baddeleyite-type hafnium oxide, substitutional niobium on the hafnium site complexed with interstitial nitrogen, charge +1, spin 1/2, about C1 symmetry, nucleus: N with 1 O at 1.33 Å, 1 Nb at 2.09 Å and 2 Hf at 2.21 to 2.46 Å, part of the defect and with the most spin by DD-PBE0 on HSE06 geometries (remark: this charge is never the stable one) => a_iso(¹⁴N) 16.5 MHz, ¹⁴N dipolar HFCC A_dip (A∥ = A_iso + 2A_dip) 29.2 MHz, N↑ − N↓ in the atom's Voronoi cell 0.547 electrons
OH-terminated α-cristobalite SiO₂(101) with 4.9 single Si-OH groups per nm², band of the Si-O stretch of O bonded to Ge and Si (mixed with the Ge-O stretch of O bonded to Ge and Si; one mode per cell) at the reacting site after the step Ge-O-H* + HfCl4 → Ge-O-HfCl3* + HCl (earlier: GeCl4 binds at O-H and loses Cl as HCl, then H2O replaces the grafted group's Cl with OH, releasing HCl (three times)), computational cell 1.6 nm² in area by rev-vdW-DF2 (remark: such values missed their lab check in r2SCAN+rVV10; the product may have lower forms) => band position (harmonic approximation) 967 cm^-1